First-principles data

Q: What does r2SCAN give for In-vacancy-assisted migration of In-site Hf in zinc-blende indium phosphide (path: the lowest for long-range travel, charge -2) (remark: this method missed its lab check)?
A: The lowest eigenvalue of the saddle-point elastic dipole tensor relative to the orientation-averaged ground state (positive for lattice expansion) is -3.0 eV, the intermediate principal component of the activation elastic dipole, saddle point minus orientation-averaged ground state (positive if it expands the crystal) is 0.6 eV and the maximum eigenvalue of the elastic dipole difference P_saddle − ⟨P_gs⟩, with ⟨ ⟩ the average over orientations (positive = expansive) is 4.3 eV.

Q: What does HSE06 give for migration of the He interstitial in rhombohedral perovskite lanthanum aluminate (path: the lowest for long-range travel, charge 0) (remark: rough, as the host's stress is far from linear; depends on the cell's size; not checked against measurements)?
A: The lowest eigenvalue of the saddle-point elastic dipole tensor relative to the orientation-averaged ground state (positive for lattice expansion) is -6.5 eV, the intermediate principal component of the activation elastic dipole, saddle point minus orientation-averaged ground state (positive if it expands the crystal) is -2.6 eV and the maximum eigenvalue of the elastic dipole difference P_saddle − ⟨P_gs⟩, with ⟨ ⟩ the average over orientations (positive = expansive) is 15.6 eV.

Q: What does r2SCAN give for migration of the Br interstitial in CuAu-I ordered In₀.₅Ga₀.₅As (space group P4̄m2, no. 115) (an ordered alloy, path: the lowest for long-range travel within one plane, charge +1) (remark: a rival form or path lies close; not checked against measurements)?
A: The lowest eigenvalue of the saddle-point elastic dipole tensor relative to the orientation-averaged ground state (positive for lattice expansion) is -3.0 eV, the intermediate principal component of the activation elastic dipole, saddle point minus orientation-averaged ground state (positive if it expands the crystal) is -1.2 eV and the maximum eigenvalue of the elastic dipole difference P_saddle − ⟨P_gs⟩, with ⟨ ⟩ the average over orientations (positive = expansive) is 9.4 eV.

Q: What does HSE06 give for migration of the Pd interstitial in 3C-gallium phosphide (path: the lowest for long-range travel, charge 0) (remark: not checked against measurements)?
A: The lowest eigenvalue of the saddle-point elastic dipole tensor relative to the orientation-averaged ground state (positive for lattice expansion) is 0.0 eV, the intermediate principal component of the activation elastic dipole, saddle point minus orientation-averaged ground state (positive if it expands the crystal) is 1.7 eV and the maximum eigenvalue of the elastic dipole difference P_saddle − ⟨P_gs⟩, with ⟨ ⟩ the average over orientations (positive = expansive) is 2.8 eV.

Q: What does HSE06 give for Y-vacancy-assisted migration of Y-site Zn in cubic yttrium oxide (path: the lowest for long-range travel, charge -4) (remark: the pair may not be bound; a rival form or path lies close; not checked against measurements)?
A: The lowest eigenvalue of the saddle-point elastic dipole tensor relative to the orientation-averaged ground state (positive for lattice expansion) is -13.4 eV, the intermediate principal component of the activation elastic dipole, saddle point minus orientation-averaged ground state (positive if it expands the crystal) is -8.5 eV and the maximum eigenvalue of the elastic dipole difference P_saddle − ⟨P_gs⟩, with ⟨ ⟩ the average over orientations (positive = expansive) is 3.1 eV.

Task: estimate the HSE06 result for migration of the C interstitial in cubic scandium oxide (path: the lowest for long-range travel, charge -2) (remark: a rival form or path lies close; not checked against measurements).
Answer: lowest eigenvalue of the saddle-point elastic dipole tensor relative to the orientation-averaged ground state (positive for lattice expansion) -13.0 eV, intermediate principal component of the activation elastic dipole, saddle point minus orientation-averaged ground state (positive if it expands the crystal) -2.1 eV and maximum eigenvalue of the elastic dipole difference P_saddle − ⟨P_gs⟩, with ⟨ ⟩ the average over orientations (positive = expansive) 9.2 eV

Task: estimate the HSE06 result for migration of the Zr interstitial in A-lanthanum oxide (path: the lowest for long-range travel within one plane, charge +2) (remark: a rival form or path lies close; the supercell may bias an open shell's anisotropy; not checked against measurements).
Answer: lowest eigenvalue of the saddle-point elastic dipole tensor relative to the orientation-averaged ground state (positive for lattice expansion) 1.4 eV, intermediate principal component of the activation elastic dipole, saddle point minus orientation-averaged ground state (positive if it expands the crystal) 5.4 eV and maximum eigenvalue of the elastic dipole difference P_saddle − ⟨P_gs⟩, with ⟨ ⟩ the average over orientations (positive = expansive) 24.6 eV

Task: estimate the PBEsol result for migration of the In interstitial in alpha-quartz germanium dioxide (path: the lowest for long-range travel along one line, charge +3) (remark: a rival form or path lies close; an unconfirmed saddle; not checked against measurements).
Answer: lowest eigenvalue of the saddle-point elastic dipole tensor relative to the orientation-averaged ground state (positive for lattice expansion) -4.7 eV, intermediate principal component of the activation elastic dipole, saddle point minus orientation-averaged ground state (positive if it expands the crystal) -1.7 eV and maximum eigenvalue of the elastic dipole difference P_saddle − ⟨P_gs⟩, with ⟨ ⟩ the average over orientations (positive = expansive) 4.7 eV

Task: estimate the HSE06 result for migration of the Pd interstitial in α-beryllium oxide (path: the lowest for long-range travel within one plane, charge 0) (remark: not checked against measurements).
Answer: lowest eigenvalue of the saddle-point elastic dipole tensor relative to the orientation-averaged ground state (positive for lattice expansion) -3.2 eV, intermediate principal component of the activation elastic dipole, saddle point minus orientation-averaged ground state (positive if it expands the crystal) 3.2 eV and maximum eigenvalue of the elastic dipole difference P_saddle − ⟨P_gs⟩, with ⟨ ⟩ the average over orientations (positive = expansive) 6.5 eV

Q: What does r2SCAN give for Ge migration by the interstitial mechanism in CaF2 (space group Fm-3m) (path: the lowest for long-range travel, charge +2) (remark: depends on the cell's size; not checked against measurements)?
A: The lowest eigenvalue of the saddle-point elastic dipole tensor relative to the orientation-averaged ground state (positive for lattice expansion) is 2.2 eV, the intermediate principal component of the activation elastic dipole, saddle point minus orientation-averaged ground state (positive if it expands the crystal) is 11.9 eV and the maximum eigenvalue of the elastic dipole difference P_saddle − ⟨P_gs⟩, with ⟨ ⟩ the average over orientations (positive = expansive) is 14.3 eV.

Task: estimate the HSE06 result for migration of the Ni interstitial in hafnium silicate (space group I4₁/amd, no. 141) (path: the lowest for long-range travel along one line, charge +2) (remark: the supercell may bias an open shell's anisotropy; not checked against measurements).
Answer: lowest eigenvalue of the saddle-point elastic dipole tensor relative to the orientation-averaged ground state (positive for lattice expansion) -1.2 eV, intermediate principal component of the activation elastic dipole, saddle point minus orientation-averaged ground state (positive if it expands the crystal) 3.4 eV and maximum eigenvalue of the elastic dipole difference P_saddle − ⟨P_gs⟩, with ⟨ ⟩ the average over orientations (positive = expansive) 6.4 eV

Task: estimate the HSE06 result for migration of the vanadium interstitial in carbon (space group Fd3̄m, no. 227) (path: the lowest for long-range travel, charge +1) (remark: the same calculation in r2SCAN missed its lab check).
Answer: lowest eigenvalue of the saddle-point elastic dipole tensor relative to the orientation-averaged ground state (positive for lattice expansion) -44.4 eV, intermediate principal component of the activation elastic dipole, saddle point minus orientation-averaged ground state (positive if it expands the crystal) 24.9 eV and maximum eigenvalue of the elastic dipole difference P_saddle − ⟨P_gs⟩, with ⟨ ⟩ the average over orientations (positive = expansive) 24.9 eV